{"compound": "α-In2Se3-type monolayer In2SeTe2 (Te-In-Se-In-Te, bottom to top)", "system": "uniform P reversal, clamped lattice", "method": "r2SCAN+rVV10", "remark": "not checked against measurements", "energy barrier for polarization switching [meV per 5-atom cell]": 104.40}
{"compound": "α-In2Se3-type monolayer Al2S2Se (S-Al-Se-Al-S, bottom to top)", "system": "uniform P reversal, clamped lattice", "method": "r2SCAN+rVV10", "remark": "not checked against measurements", "energy barrier for polarization switching [meV per 5-atom cell]": 80.29}
{"compound": "α-In2Se3-type monolayer of AlInSe3 (Se-Al-Se-In-Se from the bottom)", "system": "polar form with its fourfold metal at the bottom, uniform polarization reversal at fixed lattice", "method": "HSE06 on r2SCAN+rVV10 geometries", "remark": "not checked against measurements; not at this method's own saddle", "ΔEsw from the polar form [meV per 5-atom cell]": 199.25}